monoclinic ZrO₂, Nᵢ center, charge 0, spin 1/2, about C1 symmetry, nucleus: Zr with 7 O at 2.05 to 2.35 Å and 1 N at 2.74 Å, 2.74 Å from the atom with the most spin by HSE06 (remark: this charge is never the stable one) -> quadrupole coupling eQVzz/h of ⁹¹Zr -40.9 MHz, field-gradient asymmetry η 0.58, net spin on the atom (in its Voronoi cell) 0.003 electrons, net s spin on the atom (in its PAW sphere) -0.001 electrons, net d spin on the atom (in its PAW sphere) 0.001 electrons, net f spin on the atom (in its PAW sphere) 0.001 electrons